DFT results

| compound | space group | case | functional | remark | ²⁷Al C_Q [MHz] | net unpaired spin inside the atomic Voronoi polyhedron [electrons] |
|---|---|---|---|---|---|---|
| alpha-Al₂O₃ | R3̄c | Taᵢ, charge -1, spin 1, about C1 symmetry, nucleus: Al with 4 O at 1.81 to 1.91 Å, 2.34 Å from the atom with the most spin | PBEsol on HSE06 geometries | this charge is never the stable one; the ground state is unsure | -15.6 | 0.051 |
| wurtzite AlN | - | K_Al, charge -1, spin 1/2, about Cs symmetry, nucleus: Al with 4 N at 1.86 to 1.89 Å, 1.88 Å from the atom with the most spin, mean of 2 alike | DD-PBE0 on HSE06 geometries | - | -4.88 | -0.004 |